a-SiO2 (4.1 OH/nm²), reaction O-[C5H13O2Si]* + MoOCl4 → O-MoOCl3* + [C5H13O2Si]Cl at a full inhibitor layer of trimethoxy(propyl)silane (bound by Si(nPr)(OMe)3 + H* → SiC5H13O2* + CH4O; 2.8 per nm²), surface cell area 1.45 nm², p = 10 Pa
functional: transition-state theory on optB88-vdW//r2SCAN+rVV10
remark: not checked against measurements; one patch of a glass that a learned potential made; the slab has a lower form; with estimated vibrations
log₁₀ of the net reaction rate per surface site (s⁻¹) at 250 °C, side reactions ignored: -13.2
log₁₀ of the net reaction rate per surface site (s⁻¹) at 400 °C, side reactions ignored: -10.5
log₁₀ of the net reaction rate per surface site (s⁻¹) at 550 °C, side reactions ignored: -8.8